Computed values

the aqueous cleavage of the Si-O bond of Si(OH)3-OPO(OH)2 (a cluster model of phosphosilicate glass) by water (helped by NH3), 3 further explicit waters, etchant at 1 mol/L, associative path; r2SCAN-D4/SMD//B3LYP-D4 (remark: this method missed its lab check); Gibbs energy barrier at 25 °C (largest rise from the reactants or any minimum reached first): 47.9 kJ/mol; log10 of the Eyring rate per bond in s⁻¹ (25 °C, 1 mol/L of etchant): 4.4
the aqueous cleavage of the Zr-O bond of Zr(OH)3-OZr(OH)3 (a cluster model of ZrO2) by H2O2 (keeping its O-O bond), 3 further explicit waters, etchant at 1 mol/L, an alternative to the lowest path found, a path on which the metal first binds the new group; LC-ωPBE-D3(BJ)/SMD//B3LYP-D4 (remark: this method missed its lab check; the metal has fewer neighbors than in many solids, so may react far more easily than its film; the metal may hold too few waters; ωB97M-V's barriers on metals are below measured ones; forms with a further bridge, which can be much lower, were left out); Gibbs energy barrier at 25 °C (largest rise from the reactants or any minimum reached first): 58.2 kJ/mol
F⁻-assisted hydrolysis of the Si–O bond in SiF₃-OSi(OH)₃ (SiO₂ cluster model) in aqueous solution, 3 additional explicit H₂O, etchant at 1 mol L⁻¹, alternative pathway (associative) rather than the lowest found; r2SCAN-D4/SMD//B3LYP-D4 (remark: this method missed its lab check; the vibrations don't confirm a saddle); Gibbs energy barrier at 25 °C (largest rise from the reactants or any minimum reached first): 44.3 kJ/mol
edge-site Si(OH)₂-Si bond of a Si10 cluster model of H-terminated Si(100), oxidized in water by a H₂O₂ + NH₃ mixture, +3 explicit H2O, [preassociated etchant] = 1 M, stepwise oxidation; LC-ωPBE-D3(BJ)/SMD//B3LYP-D4 (remark: this method missed its lab check); Gibbs energy barrier at 25 °C (largest rise from the reactants or any minimum reached first): 65.8 kJ/mol; log10 of the Eyring rate per bond in s⁻¹ (25 °C, 1 mol/L of preassociated etchant): 1.3
W–O bond cleavage in WO₂(OH)-OWO₂OH (a cluster model of WO₃) by H₂O₂ in aqueous solution with the reagent's O–O bond left intact, extra explicit H2O: 3, etchant: 1 mol/L, path: alternative to lowest found, mechanism: metal binds incoming group first; r2SCAN-D4/SMD//B3LYP-D4 (remark: this method missed its lab check; the metal has fewer neighbors than in many solids, so may react far more easily than its film; the metal may hold too few waters; ωB97M-V's barriers on metals are below measured ones; forms with a further bridge, which can be much lower, were left out); Gibbs energy barrier at 25 °C (largest rise from the reactants or any minimum reached first): 71.7 kJ/mol
Ge–O bond scission in Ge(OH)-OGeOH, a molecular model of GeO, via acidic hydrolysis with H₃O⁺ in water, etchant conc. 1 M, 3 added explicit waters, 2nd alternate to the lowest path located, associative type; ωB97M-V/C-PCM//B3LYP-D4 (remark: this method missed its lab check); Gibbs energy barrier at 25 °C (largest rise from the reactants or any minimum reached first): 33.9 kJ/mol
Al–Sb bond scission in AlCl₂(H₂O)-SbH₂, a molecular model of AlSb, via acidic hydrolysis with H₃O⁺ in water, hydrolysis, alternative to the lowest path located, +3 explicit H2O, 1 M etchant; ωB97M-V/SMD//B3LYP-D4 (remark: this method missed its lab check; the metal has fewer neighbors than in many solids, so may react far more easily than its film; the metal may hold too few waters; ωB97M-V's barriers on metals are below measured ones); Gibbs energy barrier at 25 °C (largest rise from the reactants or any minimum reached first): 43.3 kJ/mol
aqueous-phase reaction of H2O with Ge(GeH₃)(OH)₂-GeH₃ (Ge cluster model) that breaks the Ge-Ge bond, microsolvated by 2 additional waters, in pure water, direct adduct-free channel, not the lowest channel located; LC-ωPBE-D3(BJ)/SMD//B3LYP-D4 (remark: this method missed its lab check; ωB97M-V's barriers for Ge and SiGe are far above those from measured etch rates); Gibbs energy barrier at 25 °C (largest rise from the reactants or any minimum reached first): 164.2 kJ/mol